DFT results

compound  case  functional  remark  result
hydroxylated α-Al$_{2}$O$_{3}$(0001) surface with 15.3 bridging OH groups per nm²  band of the Si-O stretch of O bonded to two Al and Si (one mode per cell) at the reacting site before the step O-H* + O-SiMe2(NMe2)* → (O)2SiMe2* + HNMe2 (earlier: SiMe2(NMe2)2 binds at O-H and loses NMe2 as HNMe2), cell covering 1.4 square nanometres  rev-vdW-DF2  not checked against measurements  IR intensity per cell with the field normal to the surface 160 km/mol
(0001) surface of β-Si$_{3}$N$_{4}$ bearing 6.0 NH$_{2}$ and 6.0 NH per square nanometer  band of the Si-N stretch of NH2 bonded to Si (mixed with the motion of the slab's own bonds; rock of NH2 bonded to Si; 5 modes per cell) at the reacting site after the step N-H* + HfI4 → N-HfI3* + HI, cell covering 1.5 square nanometres  DFT (PBEsol)  not checked against measurements; the product may have lower forms  IR intensity per cell with the field normal to the surface 120 km/mol
Al(111) (clean)  band of the bend of CH bonded to two C (mixed with the C-C stretch of CH bonded to two C; bend of CH bonded to two C and Ru; the highest in wavenumber of 6 such; one mode per cell) at the reacting site after the step RuCp2 → Ru(C5H5)* + C5H5*, cell covering 1.1 square nanometres  r²SCAN+rVV10  not checked against measurements; the product may have lower forms  IR intensity per cell with the field normal to the surface 0.0 km/mol
AlN(10$\bar{1}$0) with NH$_{2}$ and H coadsorbed one per site on all first-layer Al and N atoms respectively  band of the rock of NH2 bonded to Al (mixed with the Al-N stretch of NH2 bonded to Al; 2 modes per cell) at the reacting site after the step N-H* + MoO2Cl2 → N-MoO2Cl* + HCl, cell covering 0.9 square nanometres  DFT (PBEsol)  not checked against measurements; the product may have lower forms  IR intensity per cell with the field normal to the surface 1.1 km/mol
a-SiO$_{2}$ (4.1 OH/nm²)  band of the Si-O stretch of OH bonded to Ru and Si (one mode per cell) at the reacting site before the step O-H* + O-Ru(EtCp)* → (O)2Ru* + EtCpH (earlier: Ru(EtCp)(dmpd) binds at O-H and loses dmpd as Hdmpd; dmpd = 2,4-dimethylpentadienyl), cell covering 1.5 square nanometres  DFT (PBEsol)  not checked against measurements; one small patch, and a learned potential made the glass  IR intensity per cell with the field normal to the surface 4.2 km/mol
clean monoclinic HfO$_{2}$($\bar{1}$11) surface  band of the symmetric Hf-F stretch of F bonded to two Hf (mixed with the Hf-F stretch of F bonded to Hf and Mo; one mode per cell) at the reacting site after the step MoF6 → MoF5* + F*, cell covering 1.3 square nanometres  r²SCAN+rVV10  not checked against measurements; other bonds also changed, which the equation doesn't show; the product may have lower forms; less sure, as it couples to atoms that were held  IR intensity per cell with the field normal to the surface 15 km/mol
otherwise H-passivated (110) surface of Si  band of the Si-O stretch of OH bonded to Si (mixed with the bend of OH bonded to Si; motion of the slab's own bonds; one mode per cell) at the reacting site after the step H2O(g) → OH* + H* (at two bonded surface atoms (bare Si and bare Si)), cell covering 1.3 square nanometres  r²SCAN+rVV10  not checked against measurements; the product may have lower forms  IR intensity per cell with the field normal to the surface 48 km/mol
Co(0001) (clean)  band of the N-H stretch of NH bonded to C and two Co (one mode per cell) at the reacting site after the step aniline → NHPh* + H* (aniline dissociates at a bond to H), cell covering 0.8 square nanometres  r²SCAN+rVV10  not checked against measurements; the product may have lower forms  IR intensity per cell with the field normal to the surface 1.2 km/mol
anatase TiO$_{2}$(001) covered with terminal (on-top) OH at 4.7 per nm²  band of the torsion of OH bonded to Ti (the lower in wavenumber of 2 such; 2 modes per cell), cell covering 1.3 square nanometres  rev-vdW-DF2  not checked against measurements; the real surface's full reconstruction is left out  IR intensity per cell with the field normal to the surface 69 km/mol
Ir(111) (clean)  band of the antisymmetric deformation of CH3 bonded to N (mixed with the umbrella of CH3 bonded to N; the lower in wavenumber of 2 such; one mode per cell) at the reacting site after the step Ti(NMe2)4 → Ti(NMe2)3* + NMe2*, cell covering 1.0 square nanometres  r²SCAN+rVV10  not checked against measurements; the product may have lower forms  IR intensity per cell with the field normal to the surface 0.0 km/mol
germanium (100)-(2×1) surface with one SH group and one hydrogen atom per dimer and the groups lined up on one side of the row  band of the S-H stretch of weakly hydrogen-bonded SH bonded to Ge (2 modes per cell) at the reacting site before the step S-H* + MoO2Cl2 → S-MoO2Cl* + HCl, cell covering 1.3 square nanometres  r²SCAN+rVV10  not checked against measurements  IR intensity per cell with the field normal to the surface 0.3 km/mol
a-InGaZnO$_{4}$ (6.9 OH/nm²)  band of the bend of OH bonded to Ga and W (the highest in wavenumber of 3 such; 2 modes per cell) at the reacting site after the step O-WF5* + H2O → O-WF4(OH)* + HF (earlier: WF6 binds at O-H and loses F as HF), cell covering 1.2 square nanometres  r²SCAN+rVV10  not checked against measurements; one small patch, and a learned potential made the glass; the product may have lower forms  IR intensity per cell with the field normal to the surface 26 km/mol
bare Ru(0001)  band of the symmetric C-H stretch of CH3 bonded to three Ru (one mode per cell) at the reacting site after the step InMe3 → InMe2* + Me*, 1.0 nm² cell  rev-vdW-DF2  not checked against measurements; the product may have lower forms  IR intensity per cell with the field normal to the surface 0.0 km/mol
GaN(10$\bar{1}$0) with NH$_{2}$ and H coadsorbed one per site on all first-layer Ga and N atoms respectively  band of the scissor of NH2 bonded to Ga and Hf (mixed with the scissor of NH2 bonded to Ga; one mode per cell) at the reacting site after the step N-H* + HfCl4 → N-HfCl3* + HCl, cell covering 1.0 square nanometres  DFT (PBEsol)  not checked against measurements; the product may have lower forms; rough, from few k-points  integrated IR absorption intensity per cell, summed over both in-plane polarisations 67 km/mol
bare Mo(110)  band of the Mo-B stretch of B bonded to two Cl and three Mo (mixed with the B-Cl stretch of Cl bonded to B and two Mo; one mode per cell) at the reacting site after the step BCl3 → BCl2* + Cl*, 1.1 nm² cell  r²SCAN+rVV10  not checked against measurements; the product may have lower forms  IR intensity per cell with the field normal to the surface 0.3 km/mol
otherwise H-saturated 2×1 Si$_{0.5}$Ge$_{0.5}$(001) surface  band of the umbrella of GeH3 bonded to Si (2 modes per cell) at the reacting site after the step Ge2H6(g) → GeH3* + GeH3* (at the two atoms of one dimer (bare Si and bare Si)), cell covering 2.5 square nanometres  DFT (PBEsol)  not checked against measurements; the product may have lower forms; rough, from few k-points  integrated IR absorption intensity per cell, summed over both in-plane polarisations 250 km/mol